Q: What does LDA give for GeO8PbSi2 (Immm, No. 71)?
A: The calculated smallest direct gap is 1.484 eV.

Task: estimate the PBEsol result for intermetallic LaNiPtGa (R3m, No. 160).
Answer: formation energy -0.7 eV per atom

Q: What does LAK give for Ca2IrSi (Amm2)?
A: The formation energy is -0.6 eV per atom.

Q: What does HSE06 give for intermetallic VNi6Bi (P4/mmm, No. 123) (-3% biaxial strain parallel to (001))?
A: The calculated band gap is 0.0 eV.

Q: What does r2SCAN give for AuAlS2 (R-3m)?
A: The static dielectric constant is 10.

Q: What does PBEsol give for intermetallic LaTi2Mn3 (P4/mmm, No. 123)?
A: The formation energy is 0.1 eV per atom.

Task: estimate the HSE06+D3(BJ) result for bismuth indium scandium telluride (BiIn2ScTe6) (Cm, No. 8) (remark: doubtful).
Answer: hole mass (harmonic mean over directions) 0.327 m_e

Task: estimate the HSE06 result for AsCsKMg2Sb (Imm2, No. 44).
Answer: highest zone-centre vibration of the computed cell 296.5 cm⁻¹ and energy of mixing from CsKMg2Sb2 and CsKMg2As2 in the P4mm structure 8.325 meV/atom

Q: What does MACE-MPA-0+D3(BJ) (machine-learned potential) give for Cd2Hg4S5Se (Cm, No. 8)?
A: The bulk modulus is 53 GPa.

Q: What does r2SCAN give for tin silicide (SnSi3) (P-4m2, No. 115) (under an applied pressure of 1 GPa)?
A: The change in volume is -1.239 %.

Task: estimate the LDA result for intermetallic TiVRhPt (Pmmm, No. 47) (remark: doubtful: it includes the strain energy of another functional's geometry).
Answer: energy of mixing from V2RhPt and Ti2RhPt in the P4/mmm structure 20.72 meV/atom

Task: estimate the r2SCAN result for aluminum arsenide (AlAs) (+0.75% biaxial strain parallel to (001)).
Answer: energy relative to the unstrained cell 0.945 meV/atom and mean in-plane stress, positive in tension 0.880 GPa